Computed values

We ran anisotropic Eliashberg theory in PBEsol on Lu3S4 (I4/mmm) and found that its superconducting temperature by anisotropic Eliashberg theory is 0.0 K.
We ran anisotropic Eliashberg theory in PBEsol on trigonal Cu₂GaSr₂ (P3̄m1, #164) and found that its superconducting temperature by anisotropic Eliashberg theory is 0.0 K.